Computed values

| crystal | symmetry | system | functional | remark | WF [eV] |
|---|---|---|---|---|---|
| BaRu$_{2}$Ge$_{2}$(010) | Fddd | 13.1 Å slab | DFT-PBEsol | - | 3.92 |
| ordered W$_{0.2}$Mo$_{0.8}$S$_{0.8}$Se$_{1.2}$ | - | Sb$_{\mathrm{Se}}$ defect (site 1 of 6) in a sheet, sublattice concentration 1/12 | DFT (LDA) | doubtful | 5.80 |
| WIr(110) | P4/mmm | 7.8 Å slab | hybrid DFT (HSE06) | - | 4.90 |
| CuBr$_{2}$ | C2/m | isolated sheet, 2 ML | DFT (LDA) | - | 6.25 |
| YRh2B2C | I4/mmm | (100) surface, 9.4 Å film | DFT-PBEsol | - | 4.35 |
| TiNb$_{2}$Mo$_{3}$(010) | Cmm2 | 11.3 Å slab | HSE03 | - | 4.56 |
| CaNi$_{4}$Sn$_{2}$(101) | I4/mcm | 13.6 Å slab | DFT-PBEsol | - | 4.02 |
| Mn8Si | I4/mmm | (110) surface, 10.4 Å film | DFT-PBEsol | doubtful | 4.85 |
| Co$_{2}$Pt$_{2}$Cu(110) | Imm2 | 4.3 Å slab | DFT-PBEsol | - | 5.34 |
| Ru$_{3}$Rh$_{3}$Co$_{2}$(11$\bar{2}$0) | R$\bar{3}$m | 4.0 Å slab | DFT-PBEsol | - | 4.46 |
| Np | Pnma | (001) surface, 5.9 Å film | r2SCAN+SOC | - | 2.87 |
| RuB$_{2}$ | - | (100)-oriented slab, ~10 Å thick, outermost Ru replaced by Fe | DFT-PBEsol | - | 5.10 |
| Nb$_{2}$IrPd | - | (110)-oriented slab, ~8 Å thick, outermost Nb replaced by Ta | hybrid DFT (HSE06) | - | 4.24 |
| Sc$_{3}$RhIn$_{3}$Sn$_{2}$(10$\bar{1}$0) | P$\bar{6}$2m | 19.0 Å slab | rev-vdW-DF2 | - | 4.00 |
| Nb$_{8}$Fe(010) | Fmmm | 9.7 Å slab | hybrid DFT (HSE06) | - | 3.91 |
| Co2Pt2Ni5 | C2/m | (001) surface, 10.8 Å film | r2SCAN+rVV10 | - | 5.09 |
| Sc$_{2}$Fe$_{3}$Si(10$\bar{1}$0) | P6$_{3}$/mmc | 12.7 Å slab | DFT (r2SCAN) | doubtful | 3.62 |
| Sc$_{5}$Co(100) | C2/m | 20.3 Å slab | DFT (r2SCAN) | - | 3.17 |
| 2H-NbTe2 | P63/mmc | sheet, 3 layers | DFT (LDA) | - | 5.42 |
| TiW$_{3}$(010) | Immm | 6.6 Å slab | r2SCAN+SOC | - | 4.83 |
| URu2Si2(1 0 0) slab | I4/mmm | d_slab = 4.1 Å | DFT-PBEsol | not the ground state | 4.64 |
| SnAs | - | (110)-oriented slab, ~12 Å thick, outermost Sn replaced by Ge | WC | - | 4.80 |
| Co$_{4}$Pt$_{3}$(100) | I4/mmm | 6.6 Å slab | DFT-PBEsol | - | 4.86 |
| Ce$_{2}$Ru$_{2}$Al(110) | Cmce | 10.1 Å slab | hybrid DFT (HSE06) | - | 3.15 |